{"compound": "AuSn(0001)/SiGe(110) interface", "method": "r2SCAN+rVV10 with HSE06 band edges", "remark": "this method failed a lab check: a barrier's change between two metals on one substrate", "electron barrier [eV]": 0.91, "hole barrier [eV]": 0.10}
{"compound": "Hf2Te(100)/YCrO3(100) interface", "method": "r2SCAN+rVV10 with HSE06 band edges", "remark": "this method failed a lab check: a barrier's change between two metals on one substrate", "electron barrier [eV]": 1.64, "hole barrier [eV]": 2.79}
{"compound": "Ni3Se2(10-11)/VFeSb(110) interface", "method": "r2SCAN+rVV10 with HSE06 band edges", "remark": "this method failed a lab check: a barrier's change between two metals on one substrate", "electron barrier [eV]": 0.66, "hole barrier [eV]": 0.78}
{"compound": "amorphous Ga0.8Zr0.2O1.6 on GaN", "method": "r2SCAN with hybrid band edges", "remark": "a learned potential made the glass; this method failed a lab check: barrier for electrons", "electron barrier [eV]": 0.694}